Q: What does PBEsol+SOC give for CaLaGa4 (Imm2)?
A: The calculated energy gap is 0.00 eV.

Task: estimate the rMS-RPBEl result for TaSi5Mo2Ru4 (I4/mmm).
Answer: calculated energy gap 0.00 eV

Task: estimate the r2SCAN+D3(BJ) result for Cu2Ge (No. 225).
Answer: calculated energy gap 0.00 eV

Task: estimate the DFT (LDA) result for GeSi6C (No. 156) (under biaxial strain of +1.5% in the (0001) plane).
Answer: calculated energy gap 0.00 eV